With ωB97M-V//ωB97X-D3(BJ), we obtain for the gas-phase dissociative electron attachment e⁻ + Ge(iPr)Cl3 → GeCl3⁻ + iPr (remark: not checked against measurements) a 0 K thermochemical threshold energy of -0.73 eV.
With rev-vdW-DF2//r²SCAN+rVV10, we obtain for AlMe3 adsorbed on bare Ge(111), with adatoms and rest atoms (2×2) (molecular adsorption, coverage 0.60 nm⁻²) (remark: the same calculation in r2SCAN+rVV10 missed its lab check; counts from the monomer, though the vapour can be largely dimers; at best metastable, as a reacted form is lower in r2SCAN+rVV10) a ΔE_ads (negative means binding) of -0.80 eV.
Calculations on gaseous MoO2(OEt) (name: ethoxodioxomolybdenum) with PBE0-D3(BJ)//ωB97X-D3(BJ) (remark: not checked against measurements) yield a vertical ionization potential of 8.85 eV, an AIE of 8.49 eV, an E(neutral) − E(anion) with both at the neutral equilibrium geometry of 1.47 eV, an EA_ad of 1.68 eV and a VDE of the anion of 1.79 eV.
Calculations on a gallium–phosphorus divacancy (v_Ga–v_P) in gallium phosphide (charge -3, spin 1/2, about Cs symmetry, nucleus: P with 4 Ga at 2.35 to 2.39 Å, 2.39 Å from the atom with the most spin, mean of 2 alike) with DD-PBE0 on HSE06 geometries (remark: the isotropic part lacks core polarization) yield an isotropic component of the phosphorus-31 hyperfine tensor of 121 MHz and a dipolar ³¹P hyperfine coupling T (A∥ = A_iso + 2T) of 15.0 MHz.
Calculations on an O atom (bonded to 2 Ga and 1 Zn; 2.84 Å from the defect) at an O vacancy holding one H (charge +1; as H on metal; the missing O was bonded to 3 Ga; nearest metals Ga at 1.8 Å, Ga at 2.0 Å, Ga at 2.3 Å, Zn at 3.2 Å and Ga at 3.3 Å) in amorphous Ga-Zn-O with Ga:Zn = 2:1 with LAK on r²SCAN geometries (remark: such values missed their lab check; a learned potential made the glass) yield a nuclear quadrupole coupling constant C_Q of ¹⁷O of 3.97 MHz.
Calculations on antipolar orthorhombic (Pbca) Hf0.5Zr0.5O2 with Ti on 6.25% of the cation sites (clamped to the polar phase's (111) plane at -3% biaxial strain, in its own lowest orientation, one quasi-random Hf15Zr15Ti2O64 cell) with r²SCAN+rVV10 (remark: not checked against measurements) yield a smallest pseudocubic lattice constant of 4.955 Å, an intermediate pseudocubic lattice constant of 4.992 Å and a length of the longest pseudocubic cell edge of 5.169 Å.
Calculations on an O atom (bonded to 1 Ga and 3 Zn; 3.97 Å from the defect) at interstitial H (charge +1; as a hydroxyl; nearest metals Zn at 2.4 Å, Zn at 2.5 Å, Zn at 2.5 Å, In at 2.7 Å and Ga at 2.9 Å) in glassy InGaZnO4 with HSE06 on r²SCAN geometries (remark: such values missed their lab check; a learned potential made the glass) yield a nuclear quadrupole coupling constant C_Q of ¹⁷O of -2.56 MHz.
Calculations on gaseous AlH(OH)2 (name: hydridodihydroxoaluminium) with PBE0-D3(BJ)//ωB97X-D3(BJ) (remark: not checked against measurements; the ion is at best metastable) yield an EA_ad of 0.07 eV and a VDE of the anion of 0.92 eV.
With BEEF-vdW on rev-vdW-DF2 geometries, we obtain for an ordered monolayer of the thiol C6H5F9S (R-SH → RS* + H*, R = 1H,1H,2H,2H-perfluorohexyl, H* on a surface anion) on bare α-Al2O3(0001) (2.04 molecules per nm², 2 per cell) (remark: this kind of calculation missed its lab check; such changes were mostly too negative) a ΔΦ (vacuum level shift, no band bending) of 0.23 eV.
With GGA-PBEsol, we obtain for a (001)-oriented SrTiO3/BaTiO3 perovskite superlattice (2 and 2 cation planes in turn, stress-free, space group Cm, pseudocubic axes a ≤ b, single domain at 0 K and fixed strain) (remark: the same calculation in r2SCAN+rVV10 missed its lab check; functionals disagree over twofold along one direction; the cell is polar, so this may be a frozen ferroelectric's response; its symmetry isn't settled; omits the quantum motion that keeps real SrTiO3 non-polar) a lowest principal static dielectric constant of 58.5, an intermediate principal value of the static permittivity tensor of 116 and a maximum static dielectric eigenvalue ε_max of 142.
With DD-PBE0 on HSE06 geometries, we obtain for interstitial Fe in 4H-SiC (P63mc) (4H polytype, charge -1, spin 1/2, about C1 symmetry, nucleus: Fe with 4 C at 1.98 to 2.02 Å and 6 Si at 2.19 to 2.27 Å, part of the defect and with the most spin) a net spin within the atom's Voronoi cell of 0.880 electrons.
Calculations on H atom transfer from adsorbed AlH2(CH3) to the Al-terminated Al3Ta(110) surface, leaving AlH(CH3)* with harmonic transition-state theory on r²SCAN+rVV10//rev-vdW-DF2 (remark: the same calculation in rev-vdW-DF2 missed its lab check on barriers) yield a 200 °C forward rate constant, log10(k/s⁻¹) of 5.8, a 300 °C forward rate constant, log10(k/s⁻¹) of 7.2, a 400 °C forward rate constant, log10(k/s⁻¹) of 8.2 and a log10 of the fraction of gas-phase collisions with the surface that lead to reaction at 300 °C of 0.0.
Calculations on an O atom (of a hydroxyl; neighbours Ga at 1.95 Å (which has 3 O), In at 2.14 Å (6 O); H at 1.008 Å; 1.01 Å from the defect) at interstitial H (charge -1; as a hydroxyl; nearest metals Ga at 2.4 Å, In at 2.5 Å, Ga at 2.8 Å, Ga at 2.9 Å and In at 3.0 Å) in amorphous oxide with a metal composition of In:Ga:Zn = 1:2:1 with r²SCAN (remark: not checked against measurements; a learned potential made the glass; it may ionize in a larger cell; metals trap two of the electrons, and in HSE06 such forms are almost never as stable as charge +1; includes a lasting rearrangement of the glass; without the cell's charged background, about 0.2 eV higher per unit of positive charge; with the core hole its sign may differ) yield an O 1s BE shift (initial state only) vs. mean O BE of the defect-free film of 0.41 eV and an initial-state contribution to the O 1s binding energy shift, referenced to the same atom with no defect present of 1.05 eV.
Calculations on tin-site scandium in rutile tin dioxide (net charge -1 e) with GGA-PBEsol yield a Sc–O distance to the 6 nearest O neighbors of 2.10 Å and a k_stretch(Sc–O) for the 6 nearest O atoms of 3.8 eV/Å².
With ωB97M-V/SMD//B3LYP-D4, we obtain for the reaction of HCl with Si(NH2)(NHSiH3)3 in water to give NH3 and SiCl(NHSiH3)3 (purely implicit solvation in pure water, undissociated molecules at 1 M) (remark: checked against only a few measurements) a reaction Gibbs energy ΔrG at 25 °C of -48.2 kJ mol⁻¹ and a reaction electronic energy of -52.7 kJ mol⁻¹.
With RPBE//r²SCAN+rVV10, we obtain for the reaction Hf-N-H* + TaCl5 → Hf-N-TaCl4* + HCl (next cycle's ligand exchange; following N-H* + HfCl4 → N-HfCl3* + HCl and then N-HfCl3* + NH3 → N-HfCl2(NH2)* + HCl and then N-HfCl2(NH2)* + NH3 → N-HfCl(NH2)2* + HCl and then N-HfCl(NH2)2* + NH3 → N-Hf(NH2)3* + HCl; the grafted Hf is bonded to one N and two NH2 of the surface) on β-Si3N4(0001) with 6.0 NH2 and 6.0 NH per nm² (1.50 nm² cell) (remark: r2SCAN+rVV10 missed its lab check on barriers; a higher saddle may lie on the way; other bonds change too) an activation barrier relative to the adsorbed state of 0.23 eV and an Ea,overall incl. desorption (largest energy increase from any state to a later one) of 1.12 eV.
Calculations on a parallel bilayer of WS2 in AbA AbA stacking (at -1% biaxial strain, sites lettered from the bottom, anions in capitals) with HSE06-D3(BJ) on r²SCAN+rVV10 geometries (remark: not checked against measurements; sensitive to the layer spacing, which this method didn't relax) yield an energy difference ΔE with respect to the AbA BcB stacking order of 119.35 meV per unit cell.
With CCSD(T)//ωB97X-D3(BJ), we obtain for the gas-phase dissociative electron attachment e⁻ + CF3C≡CF → CF3CC⁻ + F (parent molecule: tetrafluoropropyne) (remark: not checked against measurements) a 0 K thermochemical threshold energy of 1.59 eV.
Calculations on an isolated pair of neutral Se and Y atoms (lowest electronic state found, classical scattering by the repulsive part of the potential, by centre-of-mass energy) with scalar-relativistic LDA (remark: not checked against measurements) yield an elastic momentum-transfer cross section Qm at 100 eV of 4.64 Å², an elastic momentum-transfer cross section Qm at 300 eV of 2.83 Å², an elastic momentum-transfer cross section Qm at 1000 eV of 1.49 Å² and an elastic momentum-transfer cross section Qm at 3000 eV of 0.792 Å².
Calculations on perovskite CaTiO3 ((001) film at 0% biaxial strain, space group Pnma, pseudocubic axes a ≤ b) with GGA-PBEsol (remark: the same calculation in r2SCAN+rVV10 missed its lab check; r2SCAN+rVV10 missed a lab check of how strain shifts anatase's soft mode) yield an a-axis soft-mode frequency of 38 1/cm, a soft-mode wavenumber along b of 40 1/cm, a frequency of the soft mode polarized along c of 38 1/cm, a soft-mode fraction of the ionic dielectric constant along a of 0.49, a b-axis soft-mode contribution normalized to the b-axis ionic dielectric constant of 0.90 and a proportion of the ionic dielectric response along c arising from the soft phonon of 0.86.
With r²SCAN on r²SCAN+rVV10 geometries, we obtain for a surface Ru atom (bonded to 9 Ru, and to Hf of the adsorbate; level with the adsorbate-free surface's top heavy atom; one of 2 alike) beside reacted HfCp2Cl2 (split into C10H10ClHf (on Ru) and Cl (on Ru)) on bare Ru(0001) (coverage 0.99 per nm²) (remark: other products may be lower) a Bader atomic charge q(Ru) in the electronic ground state of -0.35 e, a final-state partial charge on Ru from Bader analysis, including the charge of the core hole of -0.61 e and a spread of initial-state Ru 3d5/2 binding-energy shifts over like sites (maximum minus minimum) of 0.17 eV.
With HSE06 ΔSCF on r²SCAN geometries, we obtain for silicon-site arsenic in quartz (silica) (P3221) (charge -1, atom: O with 1 Si at 1.57 Å and 1 As at 1.94 Å, 1.9 Å from the defect) (remark: such values missed their lab check) a change in oxygen 1s binding energy from its perfect-crystal value of -3.26 eV.
With HSE, we obtain for V_O near the a-HfO2/a-In3GaZn2O8 interface (interface 1, depth 0.5 Å into a-In3GaZn2O8, CN(Ga) = 1, CN(Hf) = 1, CN(Zn) = 1) (remark: one site in one model; shallow levels aren't counted; a lower structure may be missing) a stable charge state at the VBM of amorphous In3GaZn2O8 of 2 e and a stable charge q with the Fermi energy at the amorphous In3GaZn2O8 conduction-band edge of 0.00 e.
With ωB97M-V//ωB97X-D3(BJ), we obtain for gaseous GeH2Cl (name: chlorogermyl radical) (remark: not checked against measurements) a vertical ionization potential of 8.93 eV, an AIE of 7.95 eV, an E(neutral) − E(anion) with both at the neutral equilibrium geometry of 1.52 eV, an EA_ad of 2.33 eV and a VDE of the anion of 2.93 eV.